## the (50-53) twin boundary in WC-type TaN
DFT (r2SCAN) results
remark: not checked against measurements
perfect-crystal cleavage energy for the planes of the boundary: 6.34 J m-2